First-principles data

Task: estimate the rev-vdW-DF2 result for Al substituting for one Mo atom at a depth of 3.0 Å in Mo(100).
Answer: height of Al relative to the top atomic plane of the clean surface -3.06 Å, off-site relaxation distance of aluminum 0.03 Å, d<sub>min</sub>(Al–Mo) 2.73 Å, Bader charge on Al 1.04 e and maximum atomic displacement d<sub>max</sub> in the host 0.17 Å

Q: What does rev-vdW-DF2 give for Al in place of one Si atom in the top plane of the Si-terminated tetragonal MoSi2(112) surface?
A: The height of Al relative to the top atomic plane of the clean surface is 0.10 Å, the off-site relaxation distance of aluminum is 0.17 Å, the d<sub>min</sub>(Al–Si) is 2.56 Å, the d<sub>min</sub>(Al–Mo) is 2.57 Å, the Bader charge on Al is 1.16 e and the maximum atomic displacement d<sub>max</sub> in the host is 0.09 Å.

Q: What does rev-vdW-DF2 give for Al in place of one Rh atom in the top plane of the Rh(100) surface?
A: The height of Al relative to the top atomic plane of the clean surface is 0.01 Å, the off-site relaxation distance of aluminum is 0.01 Å, the d<sub>min</sub>(Al–Rh) is 2.65 Å, the Bader charge on Al is 1.48 e and the maximum atomic displacement d<sub>max</sub> in the host is 0.02 Å.

Q: What does rev-vdW-DF2 give for Al in place of one Si atom 2.1 Å below the Sc-terminated ScSi(010) surface (axes c < a < b) (remark: run without spin, though it may be magnetic)?
A: The height of Al relative to the top atomic plane of the clean surface is -2.06 Å, the off-site relaxation distance of aluminum is 0.02 Å, the d<sub>min</sub>(Al–Si) is 2.51 Å, the d<sub>min</sub>(Al–Sc) is 2.81 Å, the Bader charge on Al is -0.34 e and the maximum atomic displacement d<sub>max</sub> in the host is 0.06 Å.

Task: estimate the rev-vdW-DF2 result for Al substituting for one Ru atom at a depth of 0.7 Å in Ru(10-10).
Answer: height of Al relative to the top atomic plane of the clean surface -0.52 Å, off-site relaxation distance of aluminum 0.17 Å, d<sub>min</sub>(Al–Ru) 2.63 Å, Bader charge on Al 1.63 e and maximum atomic displacement d<sub>max</sub> in the host 0.05 Å

Q: What does rev-vdW-DF2 give for Al in place of one Co atom 2.1 Å below the Al/Co-terminated CoAl(110) surface?
A: The height of Al relative to the top atomic plane of the clean surface is -1.82 Å, the off-site relaxation distance of aluminum is 0.32 Å, the d<sub>min</sub>(Al–Co) is 2.49 Å, the distance between Al and its nearest Al neighbour is 2.57 Å, the Bader charge on Al is 0.94 e and the maximum atomic displacement d<sub>max</sub> in the host is 0.39 Å.